Relaxed structures from a DFT study of interstitial H at the (-111) twin boundary in monoclinic HfO2

They can include metastable forms and reference structures, such as a clean host or a free molecule. Learned potentials proposed many of the starting structures, and made any amorphous part.

A periodic cell (HHf120O240, charge +1), relaxed in r2SCAN:
361
Lattice="10.2331 -6.5272 0 9.9524 6.5272 0 3.0351 1.2752 31.4417" pbc="T T T"
O 1.644 0.703 0.041
O 8.373 0.704 0.041
O 15.1 0.703 0.041
O 10.013 -2.738 0.267
O 6.507 3.788 0.268
O 13.236 3.789 0.267
Hf 9.943 -4.946 0.52
O 6.264 -0.58 0.468
O 12.992 -0.58 0.467
Hf 6.438 1.581 0.522
Hf 13.166 1.581 0.522
O 9.487 5.947 0.467
Hf 8.271 -1.388 0.731
Hf 14.999 -1.388 0.73
Hf 11.495 5.139 0.73
Hf 5.06 -2.076 1.131
Hf 11.788 -2.076 1.132
Hf 8.284 4.451 1.131
O 6.981 -2.945 1.237
O 13.709 -2.946 1.236
Hf 3.259 1.539 1.245
Hf 9.988 1.539 1.246
Hf 16.716 1.539 1.244
O 10.204 3.581 1.236
O 3.471 -0.622 1.581
O 10.2 -0.622 1.582
O 16.928 -0.622 1.581
O 11.507 -4.094 1.834
O 8.002 2.433 1.837
O 14.73 2.433 1.835
O 8.727 -4.911 2.149
O 5.222 1.617 2.151
O 11.95 1.617 2.151
O 7.995 -0.935 2.795
O 14.723 -0.936 2.794
O 11.219 5.59 2.794
O 5.215 -1.768 3.177
O 11.944 -1.768 3.178
O 8.439 4.759 3.177
O 3.022 1.329 3.42
O 9.75 1.33 3.421
O 16.479 1.33 3.42
Hf 3.205 -0.857 3.701
Hf 9.933 -0.856 3.702
Hf 16.66 -0.857 3.699
O 9.772 -2.896 3.827
O 6.268 3.631 3.832
O 12.996 3.631 3.83
Hf 11.722 -3.815 3.972
Hf 8.217 2.713 3.975
Hf 14.946 2.712 3.973
Hf 8.481 -4.454 4.141
Hf 4.977 2.071 4.143
Hf 11.703 2.072 4.144
O 10.425 -5.342 4.326
O 6.922 1.185 4.329
O 13.648 1.186 4.327
Hf 6.737 -0.848 4.398
Hf 13.463 -0.847 4.399
Hf 9.961 5.678 4.396
O 6.964 -3.039 4.717
O 13.694 -3.041 4.717
O 10.185 3.486 4.721
O 4.742 0.046 4.918
O 11.469 0.047 4.92
O 18.199 0.046 4.917
O 8.66 -0.75 5.301
O 15.387 -0.745 5.298
O 11.882 5.78 5.298
O 11.514 -3.357 5.969
O 8.006 3.168 5.978
O 14.738 3.168 5.971
O 8.71 -4.177 6.34
O 5.207 2.348 6.346
O 11.929 2.353 6.343
O 6.487 -1.07 6.556
O 13.214 -1.072 6.554
O 9.709 5.451 6.555
Hf 6.726 -3.264 6.857
Hf 13.453 -3.265 6.854
Hf 9.946 3.261 6.861
O 3.03 1.227 6.983
O 9.754 1.227 6.982
O 16.487 1.229 6.981
Hf 4.977 0.333 7.103
Hf 11.703 0.336 7.108
Hf 18.436 0.333 7.094
Hf 1.732 -0.328 7.292
Hf 8.463 -0.33 7.294
Hf 15.188 -0.322 7.288
O 3.675 -1.218 7.433
O 10.407 -1.218 7.441
O 17.135 -1.216 7.437
Hf 10.22 -3.255 7.544
Hf 13.442 3.275 7.544
Hf 6.715 3.275 7.551
O 10.456 -5.448 7.86
O 6.953 1.08 7.874
O 13.673 1.081 7.861
O 8.231 -2.34 8.079
O 14.961 -2.336 8.073
O 11.45 4.187 8.082
O 12.158 -3.163 8.441
O 15.381 3.373 8.445
O 8.647 3.363 8.458
O 4.781 0.734 9.119
O 18.244 0.749 9.109
O 11.495 0.763 9.12
O 1.963 -0.043 9.498
O 8.695 -0.042 9.505
O 15.423 -0.028 9.492
O 9.982 -3.48 9.703
O 6.46 3.046 9.725
O 13.2 3.045 9.701
Hf 6.718 0.844 10.001
Hf 20.164 0.849 10.003
Hf 13.422 0.863 10.002
O 6.519 -1.174 10.127
O 13.238 -1.169 10.08
O 9.738 5.346 10.121
Hf 15.182 -2.04 10.235
Hf 8.473 -2.069 10.26
Hf 11.687 4.462 10.255
Hf 11.952 -2.704 10.423
Hf 8.451 3.8 10.443
Hf 15.174 3.816 10.431
O 13.897 -3.615 10.575
O 10.39 2.904 10.601
O 17.124 2.899 10.573
Hf 3.507 0.867 10.692
Hf 10.22 0.868 10.716
Hf 16.976 0.868 10.68
O 10.423 -1.316 11.004
O 17.156 -1.32 10.989
O 13.638 5.199 11.001
O 11.735 -4.757 11.23
O 14.958 1.769 11.236
O 8.2 1.775 11.258
O 12.166 0.938 11.622
O 18.908 0.948 11.626
O 5.421 1.008 11.625
H 6.204 2.621 12.114
O 14.958 -1.601 12.248
O 8.244 -1.667 12.269
O 11.436 4.902 12.267
O 12.179 -2.437 12.576
O 8.598 4.057 12.643
O 15.395 4.09 12.578
O 3.221 0.582 12.837
O 16.714 0.622 12.828
O 9.961 0.623 12.864
O 6.353 2.913 13.035
O 9.984 -3.578 13.196
Hf 10.199 -1.537 13.164
Hf 16.925 -1.438 13.154
O 13.212 2.926 13.181
Hf 13.38 4.947 13.16
Hf 11.887 -4.461 13.26
Hf 15.129 2.074 13.268
Hf 8.44 2.047 13.408
Hf 5.08 1.251 13.734
Hf 11.928 1.371 13.667
Hf 18.647 1.414 13.687
O 7.106 0.526 13.817
Hf 7.019 -1.581 13.876
Hf 13.746 -1.595 13.874
O 13.948 0.564 13.943
Hf 10.215 4.938 13.884
O 20.641 0.585 13.97
O 13.645 -3.818 14.147
O 10.295 2.77 14.077
O 16.9 2.726 14.152
O 5.038 -0.76 14.382
O 11.825 -0.705 14.363
O 18.526 -0.69 14.4
O 15.677 -1.363 14.709
O 8.919 -1.298 14.728
O 12.107 5.169 14.75
O 8.103 2.726 15.408
O 5.339 2.227 15.481
O 12.091 2.199 15.543
O 18.804 2.236 15.553
O 11.601 -3.24 15.786
O 14.823 3.256 15.791
O 6.972 -1.926 16.075
O 13.718 -1.941 16.064
O 10.067 4.573 16.069
O 10.281 0.348 16.198
O 3.538 0.357 16.175
O 16.981 0.396 16.188
Hf 10.158 2.398 16.324
Hf 13.621 -4.086 16.36
Hf 16.843 2.465 16.377
Hf 5.01 -1.154 16.544
Hf 11.759 -1.132 16.533
Hf 18.506 -0.952 16.59
Hf 15.177 -0.55 16.735
Hf 8.447 -0.527 16.745
Hf 11.672 5.984 16.731
O 6.452 0.322 16.917
O 13.207 0.31 16.931
Hf 10.174 -4.077 17.036
O 19.922 0.374 17.005
Hf 6.677 2.356 16.966
Hf 13.395 2.38 17.04
O 16.699 -1.98 17.237
O 9.884 -1.935 17.33
O 13.098 4.581 17.319
O 12.086 -5.024 17.537
O 8.595 1.535 17.574
O 15.306 1.499 17.563
O 4.655 2.515 17.918
O 11.361 2.521 17.949
O 18.081 2.554 17.963
O 12.095 -1.699 18.495
O 8.599 4.84 18.497
O 15.315 4.818 18.498
O 14.916 -0.88 18.838
O 8.153 -0.832 18.873
O 11.38 5.683 18.867
O 10.362 -3.923 19.182
O 6.852 2.594 19.151
O 13.584 2.598 19.185
Hf 16.879 -1.769 19.433
Hf 10.135 -1.732 19.469
O 3.612 0.305 19.491
O 10.34 0.309 19.511
O 17.078 0.299 19.475
Hf 13.356 4.785 19.464
Hf 11.876 -5.346 19.698
Hf 8.37 1.195 19.704
Hf 15.112 1.177 19.699
Hf 4.886 1.863 19.881
Hf 11.61 1.865 19.896
Hf 18.338 1.865 19.898
O 13.16 -3.798 20.064
Hf 6.642 -1.757 20.116
Hf 13.376 -1.763 20.107
O 9.652 2.736 20.097
O 16.374 2.727 20.098
Hf 9.869 4.771 20.118
O 6.4 0.428 20.421
O 13.141 0.415 20.408
O 19.858 0.427 20.422
O 15.352 -2.646 20.646
O 8.615 -2.635 20.656
O 11.843 3.891 20.657
O 11.438 -1.822 21.015
O 7.919 4.707 21.008
O 14.654 4.717 21.017
O 8.586 0.698 21.683
O 15.322 0.688 21.676
O 11.813 7.229 21.674
O 4.653 1.56 22.048
O 11.388 1.557 22.053
O 18.111 1.562 22.053
O 6.874 -1.545 22.27
O 13.608 -1.549 22.264
O 10.096 4.982 22.268
Hf 6.64 0.643 22.579
Hf 13.373 0.639 22.574
Hf 20.098 0.645 22.579
O 10.337 -3.841 22.654
O 6.834 2.685 22.651
O 13.564 2.683 22.651
Hf 15.115 -2.952 22.843
Hf 8.384 -2.949 22.849
Hf 11.609 3.575 22.848
Hf 11.638 -2.3 23.012
Hf 8.13 4.228 23.009
Hf 14.859 4.227 23.012
O 9.681 -1.405 23.184
O 16.41 -1.408 23.186
O 12.903 5.121 23.183
Hf 3.149 0.636 23.272
Hf 9.876 0.636 23.273
Hf 16.605 0.635 23.274
O 13.144 -3.705 23.572
O 9.64 2.823 23.571
O 16.367 2.823 23.574
O 5.128 -0.278 23.784
O 11.862 -0.281 23.783
O 18.586 -0.278 23.783
O 7.928 0.579 24.161
O 14.657 0.577 24.157
O 21.386 0.578 24.157
O 15.318 -3.434 24.826
O 11.813 3.095 24.828
O 18.541 3.096 24.829
O 11.398 -2.606 25.184
O 7.893 3.921 25.182
O 14.621 3.921 25.184
O 3.382 0.855 25.419
O 10.112 0.854 25.419
O 16.839 0.854 25.42
Hf 13.379 -3.49 25.742
O 13.592 -1.452 25.75
Hf 9.873 3.038 25.742
Hf 16.601 3.038 25.743
O 10.087 5.076 25.749
O 6.863 -1.451 25.75
Hf 11.634 -0.586 25.96
Hf 18.362 -0.586 25.96
Hf 14.857 5.942 25.961
Hf 8.141 0.095 26.151
Hf 14.87 0.095 26.151
Hf 11.365 6.623 26.15
O 6.172 0.975 26.336
O 12.901 0.975 26.334
O 19.629 0.975 26.333
Hf 9.883 -3.504 26.399
Hf 6.379 3.023 26.397
Hf 13.107 3.023 26.399
O 9.658 -1.318 26.668
O 16.386 -1.319 26.667
O 12.881 5.21 26.668
O 11.855 -4.4 26.97
O 8.351 2.128 26.97
O 15.079 2.128 26.971
O 14.651 -3.55 27.348
O 11.146 2.978 27.349
O 17.874 2.978 27.349
O 11.88 -1.255 27.893
O 18.608 -1.256 27.892
O 15.103 5.271 27.893
O 7.928 -0.222 28.287
O 14.657 -0.222 28.286
O 11.152 6.305 28.286
O 10.121 -3.296 28.53
O 6.617 3.23 28.529
O 13.345 3.231 28.531
Hf 9.841 -1.112 28.83
Hf 16.57 -1.112 28.829
Hf 13.065 5.415 28.83
O 3.32 0.956 28.915
O 10.049 0.956 28.915
O 16.777 0.956 28.915
Hf 8.058 1.818 29.113
Hf 14.787 1.818 29.113
Hf 21.515 1.818 29.113
Hf 4.756 2.408 29.324
Hf 11.484 2.407 29.324
Hf 18.213 2.407 29.325
Hf 13.108 -1.156 29.49
Hf 9.603 5.371 29.49
Hf 16.332 5.372 29.49
O 6.228 0.917 29.645
O 12.957 0.917 29.645
O 19.685 0.917 29.645
O 13.035 -3.314 29.776
O 9.531 3.213 29.776
O 16.259 3.213 29.777
O 8.405 -1.956 30.094
O 15.133 -1.957 30.092
O 11.629 4.572 30.094
O 11.16 -0.952 30.316
O 17.888 -0.953 30.315
O 14.383 5.574 30.315
O 7.565 2.604 31.124
O 14.293 2.604 31.124
O 21.021 2.604 31.122

A periodic cell (HHf120O240, charge +1), relaxed in r2SCAN:
361
Lattice="10.2331 -6.5272 0 9.9524 6.5272 0 3.0351 1.2752 31.4417" pbc="T T T"
O 6.11 -0.456 0.078
O 12.839 -0.456 0.078
O 9.334 6.071 0.078
O 7.742 -3.901 0.31
O 4.238 2.627 0.31
O 10.966 2.627 0.31
O 4.003 -1.741 0.508
O 10.732 -1.741 0.508
O 17.46 -1.741 0.508
Hf 4.177 0.42 0.561
Hf 10.905 0.42 0.561
Hf 17.634 0.42 0.561
Hf 6.01 -2.549 0.773
Hf 12.738 -2.549 0.773
Hf 9.233 3.978 0.773
Hf 9.529 -3.242 1.161
Hf 6.024 3.286 1.161
Hf 12.752 3.285 1.161
O 11.45 -4.109 1.275
Hf 0.998 0.376 1.284
Hf 7.727 0.376 1.284
Hf 14.455 0.376 1.284
O 7.945 2.418 1.274
O 14.674 2.418 1.275
O 7.943 -1.784 1.616
O 14.671 -1.784 1.617
O 11.166 4.743 1.616
O 9.247 -5.258 1.871
O 5.743 1.269 1.87
O 12.471 1.27 1.87
O 2.962 0.454 2.187
O 9.691 0.454 2.186
O 16.419 0.454 2.187
O 5.741 -2.101 2.832
O 12.469 -2.101 2.832
O 8.964 4.426 2.832
O 9.689 -2.933 3.21
O 6.183 3.594 3.21
O 12.912 3.594 3.21
O 0.765 0.164 3.457
O 7.494 0.164 3.456
O 14.222 0.164 3.457
Hf 7.68 -2.022 3.736
Hf 14.407 -2.022 3.737
Hf 10.903 4.505 3.736
O 7.518 -4.061 3.867
O 4.013 2.466 3.867
O 10.742 2.466 3.867
Hf 9.467 -4.979 4.009
Hf 5.962 1.548 4.007
Hf 12.691 1.548 4.009
Hf 2.722 0.906 4.179
Hf 9.451 0.906 4.179
Hf 16.178 0.907 4.179
Hf 4.482 -2.015 4.433
Hf 11.21 -2.015 4.435
O 4.666 0.019 4.359
O 11.395 0.019 4.359
O 18.123 0.019 4.359
Hf 7.705 4.513 4.433
O 7.936 2.321 4.75
O 11.44 -4.206 4.752
O 14.664 2.322 4.751
O 9.218 -1.12 4.954
O 15.945 -1.12 4.953
O 12.44 5.407 4.953
O 6.407 -1.913 5.334
O 13.134 -1.913 5.335
O 9.629 4.615 5.334
O 9.263 -4.529 6.007
O 5.759 1.998 6.005
O 12.487 2 6.007
O 2.953 1.181 6.377
O 9.682 1.182 6.376
O 16.41 1.183 6.376
O 10.963 -2.243 6.59
O 7.458 4.284 6.589
O 14.187 4.285 6.589
Hf 11.203 -4.434 6.891
Hf 7.701 2.092 6.888
Hf 14.427 2.094 6.892
O 7.51 0.058 7.02
O 14.236 0.059 7.018
O 10.731 6.585 7.021
Hf 2.725 -0.837 7.134
Hf 9.457 -0.835 7.138
Hf 16.183 -0.835 7.135
Hf 6.215 -1.499 7.326
Hf 12.938 -1.495 7.33
Hf 9.433 5.03 7.327
O 8.158 -2.389 7.471
O 14.885 -2.387 7.471
O 11.379 4.14 7.471
Hf 4.462 2.106 7.577
Hf 11.193 2.103 7.581
Hf 17.919 2.103 7.58
O 4.704 -0.091 7.895
O 11.43 -0.089 7.896
O 18.156 -0.09 7.895
O 12.709 -3.509 8.112
O 9.205 3.017 8.113
O 15.933 3.018 8.113
O 9.908 -4.334 8.481
O 6.403 2.195 8.474
O 13.132 2.198 8.48
O 15.986 -0.418 9.149
O 2.536 -0.423 9.15
O 9.265 -0.425 9.153
O 6.449 -1.211 9.535
O 13.173 -1.207 9.536
O 9.666 5.318 9.533
O 4.223 1.872 9.73
O 10.952 1.872 9.736
O 17.679 1.877 9.733
Hf 4.465 -0.318 10.022
Hf 11.186 -0.318 10.042
Hf 17.905 -0.315 10.037
O 10.996 -2.351 10.127
O 7.493 4.179 10.13
O 14.221 4.183 10.136
Hf 12.943 -3.236 10.287
Hf 9.439 3.288 10.289
Hf 16.17 3.291 10.293
Hf 6.202 2.647 10.449
Hf 9.703 -3.878 10.459
Hf 12.927 2.65 10.462
O 11.652 -4.798 10.628
O 8.147 1.729 10.62
O 14.874 1.734 10.622
Hf 7.998 -0.313 10.735
Hf 14.718 -0.304 10.733
Hf 11.2 6.214 10.717
O 8.173 -2.498 11.037
O 14.903 -2.495 11.014
O 11.391 4.032 11.024
O 5.978 0.602 11.256
O 12.707 0.603 11.272
O 19.429 0.606 11.264
O 3.196 -0.227 11.661
O 9.934 -0.234 11.669
O 16.651 -0.224 11.659
O 12.703 -2.76 12.292
O 9.198 3.727 12.303
O 15.926 3.738 12.303
O 9.933 -3.602 12.628
O 6.412 2.929 12.611
O 13.137 2.926 12.616
O 10.945 5.98 12.845
O 14.45 -0.554 12.876
O 7.719 -0.539 12.864
Hf 7.932 -2.705 13.201
Hf 14.695 -2.7 13.16
O 4.212 1.777 13.188
O 10.948 1.764 13.226
O 17.682 1.781 13.224
Hf 11.155 3.807 13.189
Hf 6.139 0.902 13.279
Hf 12.868 0.903 13.302
Hf 19.599 0.899 13.294
Hf 2.92 0.186 13.646
Hf 9.641 0.224 13.725
Hf 16.381 0.226 13.717
Hf 11.471 -2.735 13.898
Hf 7.985 3.785 13.927
Hf 14.709 3.778 13.92
O 4.914 -0.574 13.962
O 11.695 -0.605 14.025
O 18.393 -0.579 13.988
O 11.414 -4.983 14.211
O 7.893 1.575 14.189
O 14.63 1.58 14.182
O 9.545 -1.853 14.402
O 16.282 -1.864 14.4
O 12.773 4.672 14.384
O 13.421 -2.669 14.772
O 6.66 -2.479 14.766
O 9.901 4.053 14.765
H 13.458 -4.228 15.196
O 3.15 1.346 15.53
O 9.797 1.089 15.573
O 16.518 1.079 15.573
O 12.551 2.117 15.819
O 19.275 2.118 15.843
O 5.838 2.119 15.874
O 11.425 -3.072 16.112
O 7.935 3.456 16.112
O 14.648 3.453 16.122
O 7.992 -0.778 16.235
O 14.69 -0.799 16.203
O 11.261 5.805 16.193
Hf 11.291 -5.222 16.433
Hf 7.856 1.296 16.41
Hf 14.568 1.283 16.399
Hf 9.465 -2.268 16.574
Hf 16.197 -2.275 16.572
Hf 12.697 4.255 16.555
Hf 6.172 -1.68 16.774
Hf 12.88 -1.679 16.807
Hf 9.399 4.854 16.759
O 4.165 -0.756 16.863
O 10.9 -0.814 16.981
O 17.636 -0.822 16.967
Hf 17.822 1.245 17.07
Hf 11.112 1.254 17.064
Hf 4.453 1.25 17.164
O 10.838 3.462 17.349
O 14.329 -3.094 17.381
O 17.553 3.44 17.364
O 6.317 0.348 17.633
O 13.025 0.358 17.6
O 19.752 0.352 17.597
O 12.605 -5.189 17.979
O 9.085 1.397 17.998
O 15.802 1.376 17.99
O 9.812 -2.839 18.538
O 6.304 3.691 18.544
O 13.042 3.732 18.528
O 12.601 -1.977 18.916
O 9.101 4.545 18.91
O 15.82 4.55 18.91
O 11.306 1.469 19.216
O 18.025 1.455 19.22
O 4.589 1.461 19.254
Hf 7.853 -2.883 19.5
Hf 14.584 -2.863 19.516
Hf 11.076 3.654 19.495
O 8.063 -0.836 19.567
O 14.782 -0.826 19.553
O 11.274 5.697 19.563
Hf 6.109 0.033 19.782
Hf 19.541 0.038 19.755
Hf 12.816 0.054 19.752
Hf 2.592 0.724 19.949
Hf 9.334 0.731 19.945
Hf 16.056 0.73 19.945
O 7.373 1.593 20.144
O 14.093 1.601 20.127
O 20.823 1.594 20.118
Hf 11.082 -2.894 20.161
Hf 7.586 3.632 20.156
Hf 14.308 3.637 20.156
O 10.849 -0.708 20.469
O 17.575 -0.715 20.471
O 14.074 5.816 20.476
O 13.06 -3.776 20.696
O 9.564 2.752 20.7
O 16.288 2.753 20.698
O 9.148 -2.963 21.06
O 15.88 -2.949 21.066
O 12.371 3.572 21.055
O 6.311 -0.452 21.743
O 13.036 -0.442 21.726
O 19.762 -0.436 21.729
O 9.104 0.421 22.104
O 15.829 0.423 22.1
O 12.323 6.95 22.104
O 11.321 -2.684 22.315
O 7.821 3.842 22.316
O 14.545 3.843 22.315
Hf 11.09 -0.495 22.628
Hf 17.815 -0.496 22.628
Hf 14.312 6.03 22.635
O 4.554 1.547 22.694
O 11.284 1.547 22.694
O 18.008 1.546 22.697
Hf 12.833 -4.088 22.895
Hf 9.329 2.439 22.893
Hf 16.056 2.44 22.894
Hf 9.355 -3.441 23.059
Hf 5.854 3.087 23.06
Hf 12.58 3.088 23.054
O 14.128 -2.546 23.234
O 10.625 3.982 23.232
O 17.353 3.981 23.239
Hf 7.604 -0.504 23.332
Hf 14.325 -0.503 23.322
Hf 10.819 6.023 23.324
O 7.361 1.682 23.621
O 14.089 1.683 23.619
O 20.817 1.684 23.621
O 9.58 -1.42 23.833
O 16.307 -1.42 23.831
O 12.803 5.108 23.832
O 5.65 -0.556 24.214
O 12.378 -0.558 24.207
O 19.105 -0.559 24.208
O 13.042 -4.582 24.873
O 9.537 1.947 24.873
O 16.265 1.947 24.873
O 5.617 2.776 25.23
O 12.345 2.776 25.228
O 19.074 2.776 25.231
O 7.837 -0.29 25.471
O 14.563 -0.29 25.466
O 11.058 6.237 25.467
O 11.319 -2.596 25.789
Hf 7.598 1.895 25.791
Hf 14.326 1.894 25.789
Hf 21.054 1.893 25.79
O 7.813 3.932 25.789
O 14.541 3.932 25.79
Hf 9.36 -1.732 26.01
Hf 16.086 -1.731 26.007
Hf 12.582 4.795 26.008
Hf 5.867 -1.052 26.201
Hf 12.596 -1.052 26.198
Hf 19.324 -1.052 26.198
O 10.626 -0.172 26.387
O 17.353 -0.172 26.387
Hf 4.104 1.876 26.444
Hf 10.833 1.876 26.442
Hf 17.56 1.876 26.443
O 13.848 6.355 26.388
O 14.113 -2.466 26.712
O 10.608 4.062 26.712
O 17.337 4.061 26.713
O 6.076 0.981 27.016
O 12.805 0.981 27.015
O 19.533 0.98 27.015
O 12.377 -4.691 27.394
O 8.872 1.837 27.394
O 15.6 1.836 27.394
O 9.611 -2.415 27.935
O 16.338 -2.413 27.934
O 12.833 4.113 27.934
O 12.387 -1.375 28.33
O 8.882 5.152 28.33
O 15.611 5.152 28.332
O 4.343 2.079 28.577
O 11.072 2.079 28.576
O 17.8 2.079 28.576
Hf 14.299 -2.265 28.875
Hf 10.794 4.261 28.875
Hf 17.523 4.261 28.876
O 7.781 -0.198 28.951
O 14.51 -0.198 28.951
O 11.005 6.329 28.951
Hf 5.788 0.665 29.156
Hf 12.517 0.665 29.155
Hf 19.245 0.665 29.156
Hf 15.944 1.25 29.366
Hf 22.672 1.25 29.366
Hf 9.216 1.25 29.366
Hf 10.839 -2.311 29.533
Hf 17.567 -2.312 29.532
Hf 14.062 4.215 29.533
O 10.687 -0.238 29.683
O 17.416 -0.239 29.683
O 13.91 6.289 29.683
O 7.266 2.057 29.816
O 13.995 2.058 29.816
O 20.723 2.058 29.817
O 12.865 -3.098 30.15
O 9.36 3.428 30.149
O 16.089 3.428 30.15
O 8.894 -2.108 30.355
O 15.622 -2.108 30.355
O 12.117 4.419 30.355
O 5.302 1.442 31.161
O 12.031 1.442 31.16
O 18.759 1.442 31.161
